Yb2(C3H2O6)3·6H2O (R32, rhombohedral)
functional: r2SCAN+rVV10
per-atom electron population of the occupied C(2p) states: 1.8
centroid of the occupied C 2p PDOS (E_VBM = 0): -6.15 eV
per-atom electron population of the occupied O(2p) states: 4.7
centroid of the occupied O 2p PDOS (E_VBM = 0): -3.69 eV

Sr2Cu4AuGe3 (P-4m2)
functional: r²SCAN
per-atom electron population of the occupied Ge(4p) states: 3.6
occupied Ge 4p band center relative to the Fermi level: -2.66 eV

β1-AlCu3
functional: r²SCAN
per-atom electron population of the occupied Cu(3d) states: 9.7
occupied Cu 3d band center relative to the Fermi level: -3.52 eV
per-atom electron population of the occupied Al(3p) states: 2.9
occupied Al 3p band center relative to the Fermi level: -3.94 eV

Cl8Mn2Na3 (C2/m, monoclinic)
functional: r2SCAN+U+rVV10
per-atom electron population of the occupied Mn(3d) states: 5.1
occupied Mn 3d band center relative to the Fermi level: -3.64 eV
per-atom electron population of the occupied Cl(3p) states: 5.6
occupied Cl 3p band center relative to the Fermi level: -2.32 eV

Hf2S6Ti (C2/m, monoclinic)
functional: r2SCAN+rVV10
per-atom electron population of the occupied Hf(5d) states: 2.6
per-atom electron population of the occupied Ti(3d) states: 2.6
per-atom electron population of the occupied S(3p) states: 4.6
centroid of the occupied S 3p PDOS (E_VBM = 0): -2.63 eV

Pb2Se5 (P1)
functional: r2SCAN+rVV10
per-atom electron population of the occupied Pb(6s) states: 2.0
centroid of the occupied Pb 6s PDOS (E_VBM = 0): -7.75 eV
per-atom electron population of the occupied Pb(6p) states: 1.6
per-atom electron population of the occupied Se(4p) states: 4.3
centroid of the occupied Se 4p PDOS (E_VBM = 0): -3.06 eV

La4N5Y (I4, tetragonal)
functional: r²SCAN
per-atom electron population of the occupied N(2p) states: 4.0
centroid of the occupied N 2p PDOS (E_VBM = 0): -1.28 eV

AlB6BiO18Sr6 (R-3, rhombohedral)
functional: r²SCAN
per-atom electron population of the occupied B(2p) states: 1.1
centroid of the occupied B 2p PDOS (E_VBM = 0): -4.52 eV
per-atom electron population of the occupied O(2p) states: 5.1
centroid of the occupied O 2p PDOS (E_VBM = 0): -2.83 eV

AgIn3Sr2 (Cm, monoclinic)
functional: r²SCAN
per-atom electron population of the occupied Ag(4d) states: 9.8
occupied Ag 4d band center relative to the Fermi level: -4.85 eV
per-atom electron population of the occupied In(5s) states: 1.3
occupied In 5s band center relative to the Fermi level: -5.58 eV
per-atom electron population of the occupied In(5p) states: 2.6
occupied In 5p band center relative to the Fermi level: -2.08 eV

LaNi2Si2 (I4/mmm)
functional: r²SCAN
per-atom electron population of the occupied Si(3p) states: 3.0
occupied Si 3p band center relative to the Fermi level: -3.21 eV

Zr5TiZn6 (Cmmm)
functional: r²SCAN
per-atom electron population of the occupied Zr(4d) states: 3.6
occupied Zr 4d band center relative to the Fermi level: -1.75 eV
per-atom electron population of the occupied Ti(3d) states: 3.1
occupied Ti 3d band center relative to the Fermi level: -1.31 eV
per-atom electron population of the occupied Zn(3d) states: 9.9
occupied Zn 3d band center relative to the Fermi level: -7.31 eV

B6Fe2Pa (Immm, orthorhombic)
functional: r²SCAN
per-atom electron population of the occupied Pa(6d) states: 2.6
occupied Pa 6d band center relative to the Fermi level: -5.10 eV
per-atom electron population of the occupied Pa(5f) states: 1.9
occupied Pa 5f band center relative to the Fermi level: -1.73 eV
per-atom electron population of the occupied Fe(3d) states: 6.7
occupied Fe 3d band center relative to the Fermi level: -3.06 eV